Formula & Case & Theory & Remark & Result \\
\hline
isolated slab with 8 metal-atom layers built from bulk P21/c HfO$_2$ in the (110) orientation & F substituted for O at 2 F per O, 3 O replaced per 38 Å² on each face & one-shot HSE06 on r2SCAN+rVV10 orbitals and geometries & not checked against measurements & surface energy (mean of both faces, relative to the crystal and free HF and H2O at 0 K) -0.64 J m⁻²; E$_{rel}$ w.r.t. bulk monoclinic P21/c, HF(g) and H$_2$O(g) at 0 K -190.2 meV per cation; ΔE$_{rxn}$ per O exchanged for 2 F (clean-slab reference, HF consumed, H$_2$O formed, negative if favored) -1.702 eV; ionization potential change ΔI compared with the bare slab (bulk valence band top to vacuum level, both faces averaged) 3.73 eV \\
polar o-phase (Pca21) Hf$_{0.5}$Zr$_{0.5}$O$_2$ (101) film with 4 layers of metal ions and vacuum on both sides & P along c, Hf and Zr ordered on alternate planes, F⁻ adsorption on the positive side and F-for-O substitution on the negative side, 1 of each per 37 Å² & r2SCAN+rVV10 & not checked against measurements & surface energy (mean of both faces, relative to the crystal and free HF and H2O at 0 K) 1.26 J m⁻²; E$_{rel}$ w.r.t. bulk monoclinic P21/c, HF(g) and H$_2$O(g) at 0 K 760.6 meV per cation; relative energy of the parent bulk polymorph, referenced to bulk monoclinic P21/c 38.7 meV per cation; formation energy per surface charge pair from the bare film and HF, with H$_2$O as byproduct (negative values are favorable) -3.749 eV; vacuum level offset ΔE$_{vac}$ (positive polar face minus negative polar face) -0.94 eV; ionization potential change ΔI compared with the bare slab (bulk valence band top to vacuum level, both faces averaged) 1.29 eV \\
freestanding ZrO$_2$ membrane with (112) faces and 8 cation layers, derived from the tetragonal P42/nmc polymorph & indexed with a = 3.6 Å, b = 3.6 Å, c = 5.2 Å, coverage of 4 H$_2$O per 37 Å² on each surface & PBEsol on r2SCAN+rVV10 geometries & the same calculation in r2SCAN+rVV10 missed its lab check; it may have no barrier to the lower form; only metastable & surface energy (mean of both faces, relative to the crystal and free H2O at 0 K) -0.65 J m⁻²; binding energy per adsorbed H$_2$O relative to the pristine film (negative for favorable binding) -1.290 eV \\
a free-standing (101) film of 4 cation layers cut from anatase (I41/amd) TiO2 & 2×1 cell, with 2 NH3 taken up on each face per 39 Å² cell & one-shot HSE06 on r2SCAN+rVV10 orbitals and geometries & not checked against measurements & surface energy (mean of both faces, relative to the crystal and free NH3 at 0 K) -0.04 J m⁻²; binding energy per adsorbed NH$_3$ relative to the pristine film (negative for favorable binding) -0.741 eV \\